Compound & Symmetry & Method & Density of states within about 0.4 eV of the Fermi level [states/eV per atom] \\
\hline
orthorhombic Si1 Y1 & Cmcm, No. 63 & HISS+SOC & 0.478 \\
Ta4V5WC5 & P3m1 & vdW-DF3-opt2 & 0.471 \\
trigonal Cu3 Ni6 Sb1 Sn2 & P-3m1, No. 164 & DFT-PBEsol & 0.542 \\
Nb3Au2 & I4/mmm & r²SCAN+SOC & 0.632 \\